Calculated properties

| Formula | Symmetry | Case | Theory | Remark | Result |
|---|---|---|---|---|---|
| amorphous In-Ga-Zn oxide (In:Ga:Zn = 2:3:1) | - | Ga atom (bonded to 5 O; 3.90 Å from the defect) at interstitial H (charge -1; as H on metal; nearest metals Ga at 1.9 Å, Ga at 2.0 Å, In at 2.0 Å, Zn at 2.6 Å and In at 3.3 Å) | r²SCAN | not checked against measurements; a learned potential made the glass; usually not the lowest form at this charge; without the cell's charged background, about 0.2 eV higher per unit of positive charge; with the core hole its sign may differ | Ga 1s binding energy shift without final-state effects, relative to the Ga average in the defect-free film -0.03 eV; initial-state gallium 1s core-electron binding energy minus that of the same atom without the defect -0.15 eV |
| Ca-doped monoclinic ZrO2 (P21/c) with Ca on 6.25% of cation sites and charge-compensating vacancies on 3.12% of O sites | - | polar-phase (001) in-plane lattice, ε∥ = +2%, this phase in its lowest-energy epitaxial orientation, single quasirandom Zr30Ca2O62 supercell | GGA-PBEsol | not checked against measurements | mean static k value at fixed strain 20.0; static permittivity normal to the film at fixed strain, with its long axis in the film's plane and its twofold axis in the film's plane 22.2; ⟨ε∞⟩ 5.14; lowest principal low-frequency permittivity at constant strain, electronic plus ionic 17.1; intermediate principal component of the static permittivity tensor (clamped) 20.7; highest principal component of the static clamped-strain permittivity 22.2 |
| theta-TaN(0001) terminated by Ta | - | ordered monolayer of the phosphonic acid C12H27O3P (R-PO(OH)2 → RPO3H* + ½ H2, R = dodecyl), 3.84 molecules/nm², 2 per cell | rev-vdW-DF2 | not checked against measurements; the uncoated surface has a lower, rebuilt form; a head's P has sunk onto the metal, so it's no plain phosphonate; a packing with broken molecules is lower, so the layer may not last; a proton has passed between the heads, so the equation gives their average form | grafting energy per molecule from the vapour onto the ungrafted surface (favourable when negative) -4.26 eV; monolayer formation energy per unit area from the uncoated surface and the gas (negative if favourable) -16.4 eV/nm² |
| Sb_4 supported on non-terminated Si(100) with a p(2×2) buckled-dimer structure | - | lowest-energy structure found, unreacted with the surface | rev-vdW-DF2 | the same calculation in r2SCAN+rVV10 missed its lab check; the intact adatom is only metastable | energy gain per atom on clustering of isolated adatoms (positive if clustering is favourable) 0.60 eV; E_(N−1) + E1 − EN (adsorbed clusters and isolated adatom) 1.25 eV |
| Si dangling bond (backed by two Si and one O) with added Br near the interface of SiO2 on Si0.75Ge0.25(001) strained to Si | - | 0.8 Å deep in Si0.75Ge0.25, measured from interface 2 | HSE | one site in one model | total spin moment in charge state 0 0.00 μB; shortest bond length of the Br atom, to Si, charge state 0 2.210 angstrom; Q(Br) from IAO analysis, charge state 0 -0.18 e |
| wurtzite AlN | P63mc | Y on Al's site next to interstitial N, charge -3, atom: Al with 5 N at 1.91 to 2.02 Å, 2.0 Å from the defect | PBEsol ΔSCF on r2SCAN geometries | such values missed their lab check, which had only other elements | change in aluminum 2p binding energy from its perfect-crystal value -1.70 eV |
| platinum | Fm-3m | freestanding 1.13 nm (111) film, slab of 5 atomic layers, ordered O adlayer (7.5 atoms/nm²) on the top surface | RPBE on rescaled PBEsol geometries | - | DOS(EF) normalised by the number of atoms in the conductor 1.88 states/(eV atom) |
| InGaZnO4 (amorphous, surface OH: 6.9 nm⁻²) | - | band of the bend of OH bonded to Ga (the higher in wavenumber of 2 such; one mode per cell) at the reacting site before the step O-H* + O-ZnEt* → (O)2Zn* + C2H6 (earlier: ZnEt2 binds at O-H and loses Et as C2H6), A_cell = 1.2 nm² | rev-vdW-DF2 | such values missed their lab check in r2SCAN+rVV10; one small patch, and a learned potential made the glass | harmonic vibrational frequency 861 cm-1 |
| InAl3P4 | P-43m | interstitial Ru, an ordered alloy | DD-RSH-CAM | a lower state may be missing; a further charge may be stable; this method missed its lab check | highest stable charge state 2 e |
| non-crystalline SiC hydrogenated to 42 at.% H (cell formula Si40C44H60) | - | reaction Si-H + HBr → Si-Br + H2 of one molecule with one Si-H bond, for one reaction site picked to give a low-energy transition state, where H bonded to 1 Si is displaced from Si bonded to 1 H and 3 C, breaking a 1.49 Å bond | rev-vdW-DF2 on r2SCAN+rVV10 geometries | barely checked against measurements; the glass is a bond-switching model; probably about 0.2 eV too low, to judge by coupled cluster on molecules | ΔE‡ (relative to the separated gas molecule and glass) 0.57 eV; reaction barrier measured from the molecule's most stable state beside the bond 0.54 eV |
| reaction Rh(acac)(cod)* → Rh(acac)* + cod* on Rh(100) | - | acac: acetylacetonate, cod: 1,5-cyclooctadiene | harmonic transition-state theory on r2SCAN+rVV10//rev-vdW-DF2 | the same calculation in rev-vdW-DF2 missed its lab check on barriers; only an estimate, as no saddle converged | log10(k1/s⁻¹), forward step, T = 200 °C -5.1; log10(k1/s⁻¹), forward step, T = 300 °C -1.7; log10(k1/s⁻¹), forward step, T = 400 °C 0.6; log10 of the reverse rate constant in s⁻¹ at 300 °C, per site at unit coverages -3.3; log10 of the reaction probability per gas-surface collision at 300 °C 0.0 |
| As2Se3 (amorphous) | - | one NH3 molecule, bottleneck of one cell, d(center–nearest atom) = 2.27 Å in the unperturbed host, guest–host d_min = 2.64 Å for H···Se | rev-vdW-DF2 on r2SCAN+rVV10 geometries | not checked against measurements; a learned potential made the glass; a lower path may be missing | permeation activation energy EP (maximum along the most favorable pathway through the glass, measured from the free gas) 0.21 eV; diffusion barrier (highest point on the lowest-barrier path through the glass, relative to the lowest-energy site) 0.97 eV |
| surface reaction HCOOH_ads → COOH_ads + H_ads on Mo(321) with 9.0 × 10¹⁴ cm⁻² of preadsorbed CO | - | lateral cell area: 1.11 nm² | r2SCAN+rVV10//rev-vdW-DF2 | the same calculation in rev-vdW-DF2 missed its lab check on clean surfaces' barriers; the layer has a lower arrangement that the search missed; the layer rearranges into a higher form than its reference, and a lower one may exist; the search may have missed a lower arrangement of the layer | ETS(covered) − ETS(clean), both relative to the gas phase 0.96 eV |
| single aluminum vacancy near the interface of fully strained Al0.5Ga0.5N on (0001)-oriented GaN | - | 3.5 Å inside Al0.5Ga0.5N, measured from interface 2 with the N-polar (000-1) face of GaN, bonded to 4 N | HISS | one site in one model; the defect moves or rebonds away from this site; not converged with the cell's size; the same calculation in HSE06 missed its lab check | effective electron correlation energy, U_eff, of the defect in charge state +3 0.92 eV |
| 6-layer WSe2 with AbA BcB CaC AbA CaC AbA stacking | - | bottom-up stacking notation, uppercase anions | r2SCAN+rVV10 | not checked against measurements | interlayer binding energy per van der Waals gap 21.92 meV/Å² |
| the reaction Si2H6* → SiH3SiH2* + H* on Si-terminated C54-TiSi2(111) precovered with 5.9 I per nm² | - | 1.36 nm² cell | RPBE//rev-vdW-DF2 | the layer has a lower arrangement that the search missed; the surface itself rearranges; the layer rearranges into a higher form than its reference, and a lower one may exist; any barrier to entering the layer is left out | apparent activation energy relative to the gas-phase reactant 1.47 eV |
| wurtzite polymorph of GaN with P substituting for 2.08 of every 100 anions | - | monodomain state, Ga48PN47 cell at its equilibrium lattice parameters | GGA-PBEsol | not checked against measurements | C11 336 GPa; C12 125 GPa; C13 91 GPa; C33 374 GPa; C44 89 GPa |
| trinickel silicide | Pm-3m | V_Ni–He complex | RPBE on rescaled r2SCAN geometries | not checked against measurements | log10 of the vacancy concentration per host atom required to trap 50% of the He at 100 °C -38.9; log10 of the vacancy concentration per host atom required to trap 50% of the He at 400 °C -21.5; log10 of the vacancy concentration per host atom required to trap 50% of the He at 800 °C -13.4 |
| inward diffusion of H at the Ni/Si-terminated NiSi(010) surface | - | axes b < a < c, the most weakly bound atom of an adsorbed layer of 10.4 H atoms/nm² (6 per cell), with the others left on the surface, from its most stable site on the surface to that up to 2.15 Å deep, no tunneling | BEEF-vdW + harmonic transition-state theory on rescaled rev-vdW-DF2 geometries and vibrations | not checked against measurements | log₁₀[k(200 °C)/s⁻¹] 1.1; log₁₀[k(300 °C)/s⁻¹] 3.1; log₁₀[k(400 °C)/s⁻¹] 4.6 |
| AlH3(N(CH3)3) adsorbed on Al-terminated γ-TiAl(110) precovered with 7.3 Br per nm² | - | lateral cell area: 1.37 nm² | rev-vdW-DF2 | this method missed its lab check on clean surfaces; the surface itself rearranges; the layer rearranges into a lower form than its reference; an adsorbed state may be short-lived; it may split as it lands; the layer has a lower arrangement that the search missed; may include a further rebuilding of the surface | binding energy to the surface (negative if bound) -1.97 eV; ΔΔE_ads vs. clean surface (positive = weaker binding) -0.07 eV |
| cubic lanthanum oxide | - | B_O center | r2SCAN with HSE06 band edges | an unsure finite-size correction; such peaks were too low in GaN | luminescence peak if a centre of charge +5 captures an electron radiatively 1.69 eV |
| gas-phase reaction BCl3 + (CH3)3CNH2 → BCl2NHC(CH3)3 + HCl | - | - | PBE0-D3(BJ)//ωB97X-D3(BJ) | - | enthalpy of reaction at 298 K -54.9 kJ mol⁻¹ |
| β-Si3N4(0001) with F and NH coverages of 6.0 and 6.0 nm⁻² | - | etch step (*N)SiF3 + HF(g) + HF(g) → *NH + HF(g) + SiF4(g) (HF breaking the last Si-N back bond, with a second HF as the proton's relay; once the site has reacted with 2 HF), 1.50 nm² slab model | r2SCAN+rVV10 | one edge is a state of the slab's back | E_HOMO − E_vac of the slab before reaction -6.38 eV; position of the slab's lowest empty level prior to reaction, with the vacuum level set to zero -1.76 eV; highest occupied energy level of the slab relative to vacuum after the reaction step and removal of any gaseous product -6.08 eV; vacuum-referenced energy of the slab's lowest unoccupied state after reaction and desorption of any volatile product -1.47 eV |
| Os | P63/mmc | Cr on Os's site at the I2 stacking fault on (0001) | r²SCAN | - | μ(Cr) at the nearest site to the fault plane 2.13 μB; magnetic moment of the chromium atom at a site remote from the fault plane 1.27 μB |